First-principles data

According to HSE06 with spin–orbit coupling, electrons in Zn2VO3(PO4) in Cm (remark: The electrons are so heavy that they may hop rather than move in bands, which the calculation assumes) has a S (600 K, doping 1e+18 cm⁻³) of -788 uV/K, a S (600 K, doping 1e+19 cm⁻³) of -589 uV/K, a S (600 K, doping 1e+20 cm⁻³) of -391 uV/K and a S (600 K, doping 1e+21 cm⁻³) of -198 uV/K.
According to r2SCAN with spin–orbit coupling, ScRh3C in Pm-3m (remark: The undoped crystal's own electrons and holes change the coefficient by 10 μV/K or more up to 10²⁰ per cm³ at 300 K, up to 10²¹ at 600 K and up to 10²¹ at 900 K, and the second set's often at heavier doping and lower temperature too. Those values hang on the overlap, and on giving electrons and holes the same relaxation time. r2SCAN can close a real gap. HSE06 gives these bands no gap) has an undoped Seebeck coefficient α at 300 K (scattering rate ∝ DOS) of 60 uV/K, an undoped Seebeck coefficient α at 600 K (scattering rate ∝ DOS) of 17 uV/K and an undoped Seebeck coefficient α at 900 K (scattering rate ∝ DOS) of -2 uV/K.
According to r2SCAN with spin–orbit coupling, hole carriers in Al1 Ga1 Mg1 Se1 Te3 in P1 has a max. power factor/τ (T = 300 K) of 12 ×10¹⁰ W/(m K² s), a max. power factor/τ (T = 600 K) of 29 ×10¹⁰ W/(m K² s) and a max. power factor/τ (T = 900 K) of 39 ×10¹⁰ W/(m K² s).
According to r2SCAN+U with spin–orbit coupling, hole carriers in O1-NiO2 in P-3m1 (remark: The undoped crystal's own electrons and holes change the coefficient by 10 μV/K or more up to 10¹⁸ per cm³ at 900 K, and the second set's often at heavier doping and lower temperature too. Those values hang on the gap, and on giving electrons and holes the same relaxation time. HSE06 gives these bands a gap of 2.48 eV) has a S (600 K, doping 1e+18 cm⁻³) of 848 uV/K, a S (600 K, doping 1e+19 cm⁻³) of 650 uV/K, a S (600 K, doping 1e+20 cm⁻³) of 452 uV/K and a S (600 K, doping 1e+21 cm⁻³) of 255 uV/K.
According to HSE06 hybrid DFT, Fe10 O11 in P-1 has an electronic contribution to the dielectric constant of 6.03, an index of refraction of 2.46, a birefringence δ of 0.373, a sub-bandgap reflectance of 0.177 and an electronic polarizability α_e of 32.4 Å³ per formula unit.
According to r2SCAN+rVV10, Sc3SbTe3 in I4132 has a per-axis rms displacement of Sc atoms from equilibrium at 0 K of 0.049 Å, a per-axis rms displacement of Sb atoms from equilibrium at 0 K of 0.037 Å and a per-axis rms displacement of Te atoms from equilibrium at 0 K of 0.039 Å.
At the r2SCAN meta-GGA level, MgZnSi2O6 in C2/c shows a maximum phonon frequency of 1128 cm^-1, a highest LO phonon frequency at Γ of 1128 cm^-1, a first moment of the normalized phonon density of states of 481 cm^-1, a T_D derived from the average phonon frequency of 923 K, a largest phonon DOS gap of 65 cm^-1 and an energy of zero-point lattice vibrations of 89.5 meV/atom.
At the r2SCAN meta-GGA level, BaSrMg2F8 in I-4 shows a specific heat capacity at constant volume c_V (T = 298 K) of 0.608 J g⁻¹ K⁻¹.
According to r2SCAN meta-GGA, O6 Ta2 Zn1 in Imm2 (T = 300 K) has a third-order anharmonic force in classically sampled thermal configurations as a percent of the harmonic force of 14, a four-phonon scattering as a percentage of all scattering of heat-carrying phonons of 10 and a wave-like tunneling share of κ_L in percent of 11.
At the HSE06 with spin–orbit coupling level, hole carriers in Ir1 S2 in Pnma shows a S (600 K, doping 1e+18 cm⁻³) of 710 uV/K, a S (600 K, doping 1e+19 cm⁻³) of 512 uV/K, a S (600 K, doping 1e+20 cm⁻³) of 314 uV/K and a S (600 K, doping 1e+21 cm⁻³) of 124 uV/K.
According to r2SCAN+U, Co2 Ge1 O4 in R-3m has a centroid of the Co-projected phonon DOS of 217 cm^-1, a centroid of the Ge-projected phonon DOS of 292 cm^-1 and a centroid of the O-projected phonon DOS of 463 cm^-1.
According to r2SCAN meta-GGA, La1 O1 S1 in Cmce (T = 600 K) has a 50% quantile of the κ_L-weighted phonon frequency distribution of 62 cm^-1 and a 90% quantile of the κ_L-weighted phonon frequency distribution of 303 cm^-1.
According to r2SCAN+U and HSE06, Ag2 F7 Fe1 Ni1 in Imma has a static k value of 8.2.
According to HSE06 hybrid DFT, Ca1 F5 Ga1 in C2/c has an electronic contribution to the dielectric constant of 2.00, an index of refraction of 1.41, a birefringence δ of 0.004, a sub-bandgap reflectance of 0.029 and an electronic polarizability α_e of 5.82 Å³ per formula unit.
At the r2SCAN+rVV10 and r2SCAN level, Cs3BiO3 in P213 shows a maximum longitudinal piezoelectric coefficient e_33* of 0.10 C/m², a longitudinal d_max of 4.6 pC/N, a max. shear d coefficient of 8.0 pC/N, a hydrostatic d coefficient magnitude of 0.0 pC/N, a largest longitudinal piezoelectric voltage constant of 61.9 mV m/N and a maximum thickness-mode electromechanical coupling coefficient k_t² of 0.4 %.
At the HSE06 with spin–orbit coupling level, hole carriers in Ag1 La3 S7 Si1 in P63 shows a max. power factor/τ (T = 300 K) of 7.0 ×10¹⁰ W/(m K² s), a max. power factor/τ (T = 600 K) of 11 ×10¹⁰ W/(m K² s) and a max. power factor/τ (T = 900 K) of 13 ×10¹⁰ W/(m K² s).